Calculated properties

a-TiO$_2$, reaction Ti-O + CH3OH → Ti-OCH3 + H-O of one molecule with one Ti-O bond, bond selected as typical, Ti–O distance 1.95 Å, first shell of 6 O for the attacked Ti and 3 Ti for the leaving O, Ti–O–Ti angles involving the bond 107°, 135° / r2SCAN+rVV10 (remark: barely checked against measurements; a learned potential made the glass; other bonds change too; probably about 0.2 eV too low, to judge by coupled cluster on molecules; the search is unsure in glasses with a metal; the attacked bond doesn't fully break; a higher saddle may lie on the way) / saddle-point energy (isolated molecule + pristine glass taken as zero): 3.72 eV
clean Mo(110), band of the O-C stretch of CH bonded to two C and O (mixed with the C-C stretch of CH3 bonded to C; one mode per cell) at the reacting site after the step AlMe2(OiPr) → AlMe(OiPr)* + Me*, cell area 1.1 nm² / GGA-PBEsol (remark: the product may have lower forms) / average interatomic distance in the bonds that stretch: 1.459 Å